Q: What does DFT-PBEsol give for Au substituting for Ru in B2 TiRu in Pm-3m (1 in 16)?
A: The DOS near E_F (about ±0.4 eV) is 0.443 states/eV per atom.

Task: estimate the HISS result for Cr substituting for Ti in rock-salt TiC in Fm-3m (3.7% Cr).
Answer: DOS near E_F (about ±0.4 eV) 0.137 states/eV per atom

Task: estimate the r²SCAN+SOC result for indium on the platinum site (next to 3 Se and 3 Te) in Pt5Se6Te4 in P-3m1 (1 in 20).
Answer: DOS near E_F (about ±0.4 eV) 0.297 states/eV per atom

Q: What does DFT-PBEsol give for In substituting for Pd in TiPt9Pd2 in P4/mmm (1 in 4)?
A: The DOS near E_F (about ±0.4 eV) is 0.999 states/eV per atom.